With rev-vdW-DF2, we obtain for 211 MAX phase Nb<sub>2</sub>AlC a calculated band gap of 0.00 eV. Experiment gives Nb2AlC (P63/mmc) a band gap of 0 eV (MAX phase, a metal, no gap).

Calculations on CsCl-type ScAg with revPBE yield a calculated band gap of 0.00 eV.

Calculations on TiHfCN (space group P4/mmm) with PW91 yield a calculated band gap of 0.00 eV.

With B3LYP, we obtain for half-Heusler TiCoAs (space group F-43m) a calculated band gap of 2.27 eV.

Calculations on B<sub>2</sub>NP (space group P-4m2) (+1% uniaxial strain along [001]) with GLLB-SC yield a calculated band gap of 0.84 eV.

With GW (G0W0@PBE), we obtain for KO (space group P6<sub>3</sub>/mmc) a calculated band gap of 5.10 eV.

Calculations on ScInGaN<sub>3</sub> (space group P3m1) (+0.75% biaxial strain in the (0001) plane) with HSE06 yield a calculated band gap of 2.82 eV.

With PBE0@PBE, we obtain for ordered LiI<sub>0.125</sub>Cl<sub>0.875</sub> (space group Fm-3m) a calculated band gap of 6.87 eV.